interstitial oxygen in low-density amorphous InGaZnO4 (5.24 g/cm³), at a site where it rests at charge 0 as a peroxide ion, with O bonded to Ga at 1.93 Å, In at 2.14 Å, and O bonded to In at 2.24 Å, Zn at 2.31 Å, In at 2.31 Å, Fermi level at the conduction band minimum, against ½O2 by DD-PBE0 (remark: a learned potential made the glass; not checked against measurements, and a related check on crystals missed; one site in one model) -> formation energy in charge state 0 0.98 eV, formation energy in charge state -2 -1.54 eV
atomic Si adsorbed on Si-terminated tetragonal MoSi2(112) precovered with 7.3 Si per nm², A = 1.24 nm² by r2SCAN+rVV10//rev-vdW-DF2 (remark: the same calculation in rev-vdW-DF2 missed its lab check on clean surfaces; the surface itself rearranges; the layer rearranges into a lower form than its reference; the search may have missed a lower arrangement of the layer) -> formation energy relative to SiH4(g) and H2(g) 0.32 eV, ΔΔE_ads vs. clean surface (positive = weaker binding) 0.40 eV